First-principles data

formula; space group; method; remark; magnetic moment [μ_B/atom]
Sr2InN; No. 63; r2SCAN; -; 0.00
Ba2PbTiO6; R-3m; r2SCAN; -; 0.00
Sr12Fe7WO28; No. 99; r²SCAN+U; the magnetic order is undecided; 0.62
pseudowollastonite-type barium germanate; -; r2SCAN; -; 0.00
Pd11Se10; P4/mmm; PBEsol; -; 0.00
NaLi2Sc5W10Mo2; No. 99; r2SCAN; the magnetic order is undecided; 0.00
SmAgS2; No. 62; r2SCAN; 4f moments left out; 0.00
K2Ti3O6; No. 11; r2SCAN; -; 0.00
Nb6BiTe; Pm-3; r2SCAN; -; 0.00
MgHgCd2S4; I-42m; HSEsol; -; 0.00
Ga7As3O18; P21/c; r²SCAN+rVV10; -; 0.00
Li3Ta3B8; R-3m; r2SCAN; -; 0.00
TiRu3Ga3; Cmcm; r2SCAN; -; 0.00
RhPtAl4; P4/mmm; r2SCAN; -; 0.00
Ti2BiSb3; No. 42; r2SCAN; -; 0.00
FeCo2Ni2; No. 139; r2SCAN; -; 1.61
CaLaGe3; No. 70; r2SCAN; -; 0.00
BiIn2AsS2; No. 156; rev-vdW-DF2; -; 0.00
LiZnSiO3(OH); P21; r²SCAN+D4; -; 0.00
CuNbF8; No. 13; r²SCAN+rVV10; the magnetic order is undecided; 0.20
Mg2GaB; No. 164; r2SCAN; -; 0.00
MgHfPt2Sb2; No. 115; r²SCAN+rVV10; -; 0.00
TaNb2Sn; No. 129; r²SCAN+rVV10; -; 0.00
Fe12GeSi8Te3; No. 99; r2SCAN; -; 0.00